Simulation summary

1. CrGaV2O8 [C2/m]: r²SCAN net moment 0.25 μB/atom
2. PbHg4Te5 [Imm2]: MACE-MPA-0 (machine-learned potential) volume 39.5 Å³/atom
3. rhombohedral barium bismuth oxide, -0.8% uniaxial strain parallel to [0001]: r²SCAN mean transverse strain 0.220 %
4. KBaSeBr [P4/mmm]: r²SCAN (remark: without LO-TO splitting) top optical phonon 128 cm-1